formula  system  theory  remark  log10(k/s⁻¹) from the adsorbed state at 250 °C
amorphous Si3N4 with 4.3 NH2 and 4.3 NH per nm²  reaction N-H* + HfCp2Cl2 → N-Hf(C5H5)Cl2* + CpH (HfCp2Cl2 = dichlorobis(cyclopentadienyl)hafnium), 1.16 nm² cell, gas at 10 Pa  transition-state theory on optB88-vdW//r2SCAN+rVV10  r2SCAN+rVV10 missed its lab check on sticking probabilities; a higher saddle may lie on the way; its edge-sharing tetrahedra may be unusually reactive; one patch of a glass that a learned potential made; the adsorbed and transition states count from slightly different forms of the surface; the slab has a lower form; with estimated vibrations  -3.4
amorphous SiO2 with 4.1 OH/nm²  reaction Ru(tmm)(CO)3 → Ru(tmm)(CO)2* + CO (Ru(tmm)(CO)3 = tricarbonyl(trimethylenemethane)ruthenium) at a full inhibitor layer of CF3COOH (bound by CF3COOH + OH* → C2O2F3* + H2O; 3.4 per nm²), 1.45 nm² cell, gas at 10 Pa  transition-state theory on ωB97M-V//r2SCAN+rVV10  not checked against measurements; an unconfirmed saddle; one patch of a glass that a learned potential made; the slab has a lower form; with estimated vibrations  -6.8
amorphous Al2O3 with 7.2 OH/nm²  reaction PhSH → SPh* + H* (by S-H scission; PhSH = benzenethiol), 1.11 nm² cell, gas at 10 Pa  transition-state theory on rev-vdW-DF2//r2SCAN+rVV10  this method missed its lab check on sticking probabilities; one patch of a glass that a learned potential made; the slab has a lower form; with estimated vibrations  4.7
amorphous HfO2 with 6.7 OH/nm²  reaction O-[C4H12NSi]* + Hf(MeCp)2Me(OMe) → O-Hf(MeCp)2(OMe)* + [C4H12NSi]Me (Hf(MeCp)2Me(OMe) = methoxo(methyl)bis(methylcyclopentadienyl)hafnium) at a full inhibitor layer of bis(dimethylamino)dimethylsilane (bound by SiMe2(NMe2)2 + H* → SiC4H12N* + C2H7N; 1.7 per nm²), less one molecule per cell,, 1.19 nm² cell, gas at 10 Pa  transition-state theory on optB88-vdW//r2SCAN+rVV10  not checked against measurements; an unconfirmed saddle; one patch of a glass that a learned potential made; other bonds change too; with estimated vibrations  -19.5
clean (110) surface of tungsten  reaction Hf(MeCp)2Me(OMe) → Hf(MeCp)2(OMe)* + Me* (Hf(MeCp)2Me(OMe) = methoxo(methyl)bis(methylcyclopentadienyl)hafnium) at a full inhibitor layer of butylphosphonic acid (bound by BuPO3H2 → PC4H10O3* + ½ H2; 5.4 per nm²), 1.48 nm² cell, gas at 10 Pa  transition-state theory on rev-vdW-DF2//r2SCAN+rVV10  not checked against measurements; a surface atom is drawn up, over an unknown barrier; from a constrained structure, not a true saddle; its electronic state is in doubt; the inhibitors move aside, over an unknown barrier; with estimated vibrations  -105.1
clean (0001) surface of ruthenium  reaction [CH3S]* + Hf(NMe2)4 → NMe2* + [CH3S]Hf(NMe2)3 (Hf(NMe2)4 = tetrakis(dimethylamido)hafnium) at a full inhibitor layer of methanethiol (bound by MeSH → CH3S* + ½ H2; 6.3 per nm²), 1.57 nm² cell, gas at 10 Pa  transition-state theory on optB88-vdW//r2SCAN+rVV10  not checked against measurements; with estimated vibrations  -15.7
bare TiN(100)  reaction [C5H4N]* + Ru(dmbd)(CO)3 → [C5H4N]Ru(dmbd)(CO)2* + CO (Ru(dmbd)(CO)3 = tricarbonyl(2,3-dimethylbutadiene)ruthenium) at a full inhibitor layer of pyridine (bound by pyridine → C5H4N* + ½ H2; 4.5 per nm²), less one molecule per cell,, 1.78 nm² cell, gas at 10 Pa  transition-state theory on rev-vdW-DF2//r2SCAN+rVV10  not checked against measurements; from a constrained structure, not a true saddle; its electronic state is in doubt; with estimated vibrations  -29.0
amorphous TiO2 with 4.1 OH per nm²  reaction O-[C6H11]* + HfCl4 → O-HfCl3* + [C6H11]Cl at a full inhibitor layer of 3-hexyne (bound by hexyne + H* → C6H11*; 2.7 per nm²), less one molecule per cell,, 1.46 nm² cell, gas at 10 Pa  transition-state theory on HSE06-D3(BJ)//r2SCAN+rVV10  not checked against measurements; from a constrained structure, not a true saddle; one patch of a glass that a learned potential made; with estimated vibrations  -10.4